ωB97M-V/SMD//B3LYP-D4 with no outer waters predicts that [Hf(NCS)(OH)3(H2O)2](aq) (distorted octahedral, singlet, ligand bound by 1 N; ligand, in any protonation state: thiocyanate) has a Hf–N(ligand) WBI of 0.48, a lowest Hf–OH Wiberg bond index of 0.82, a max Wiberg BO for Hf–hydroxo bonds of 0.89 and a Wiberg index of the hafnium–water bond of 0.30.